Calculated properties

At the r²SCAN+rVV10 level, the reaction O-Zr(C5H5)(NMe2)2* + OH → O-Zr(C5H5)(NMe2)(NMeCH2)* + H2O (hydrogen abstraction by a radical; following O-H* + ZrCp(NMe2)3 → O-Zr(C5H5)(NMe2)2* + HNMe2; the grafted Zr is bonded to one O of the surface) on α-cristobalite SiO2(101) with a single-silanol density of 4.9 nm⁻² (1.63 nm² cell) shows a theoretical electronic gap of the thin slab model with its surface states prior to the reaction step of 4.05 eV and a theoretical gap between the highest occupied and lowest unoccupied levels of the reacted thin slab (surface states included, any gaseous product removed) of 1.43 eV.

At the HSE06-D3(BJ)//r²SCAN+rVV10 level, the etch step (*Ge)3Ge(CH3) + H2O(g) → (*Ge)2Ge(CH3)(OH) + *GeH (H2O breaking the Ge-Ge back bond) on Ge(111), with one H on each top Ge atom (1.25 nm² cell) (remark: its k-points omit Γ, so the gap may be too wide) shows a theoretical thin-slab bandgap (before the etch step, surface states included) of 1.82 eV, a slab valence band maximum (VBM) including surface states, relative to vacuum, before reaction of -4.74 eV, an E_LUMO − E_vac of the slab before reaction of -2.92 eV, a theoretical thin-slab band gap including surface states at the transition state of 1.74 eV and a theoretical bandgap of the thin slab with surface states in the adsorbed-product configuration of 1.88 eV.

At the HSE06-D3(BJ)//r²SCAN+rVV10 level, the etch step (*Si)(*SiH)SiBr2 + HBr(g) → (*Si)SiBr3 + *SiH2 (HBr breaking the Si-Si chain bond; once the site has reacted with 1 HBr) on hydrogen-terminated silicon (110) with one Si-H bond per top-layer atom (1.25 nm² cell) (remark: its k-points omit Γ, so the gap may be too wide) shows a theoretical thin-slab bandgap (before the etch step, surface states included) of 2.43 eV, a slab valence band maximum (VBM) including surface states, relative to vacuum, before reaction of -5.82 eV, an E_LUMO − E_vac of the slab before reaction of -3.39 eV, a theoretical thin-slab band gap including surface states at the transition state of 1.92 eV and a theoretical bandgap of the thin slab with surface states in the adsorbed-product configuration of 1.73 eV.